intermetallic Rh₃ZnAl₂ (P3̄m1, No. 164); r²SCAN; compression modulus: 210 GPa
awaruite (FeNi₃); r²SCAN; compression modulus: 210 GPa
Ta5Mo (P4/mmm); r2SCAN+rVV10; compression modulus: 217 GPa
intermetallic Mn₁₄FeGa (Cmmm, No. 65); r²SCAN; compression modulus: 86 GPa